Computed values

- Mn$_{3}$Ni [No. 59]: DFT-r2SCAN number of electrons in occupied 3d states per Mn atom 5.6, normalized first moment of the occupied Mn 3d projected density of states about E$_{F}$ -3.30 eV, number of electrons in occupied 3d states per Ni atom 8.9, normalized first moment of the occupied Ni 3d projected density of states about E$_{F}$ -2.14 eV
- DyMnB4 [Pbam]: DFT-r2SCAN total magnetization excluding 4f moments 0.00 μB per formula unit
- samarium(III) metaphosphate [C222₁]: DFT-r2SCAN mean atoms-in-molecules (AIM) basin volume for Sm 15.0 Å3, mean atoms-in-molecules (AIM) basin volume for P 2.8 Å3, mean atoms-in-molecules (AIM) basin volume for O 16.1 Å3
- BaF$_{2}$ [No. 189]: r2SCAN shifted to the HSE06 gap lowest photon energy with direct absorption coefficient α$_{dir}$ ≥ 1 μm⁻¹ 8.58 eV, computed absorption onset relative to the band gap 0.17 eV, lowest photon energy with direct absorption coefficient α$_{dir}$ ≥ 10 μm⁻¹ 9.84 eV, 589 nm absorption coefficient due to k-conserving transitions 0.00 per μm, maximum theoretical PV efficiency for a 0.5-micrometer-thick absorber (direct absorption only) 0.0 %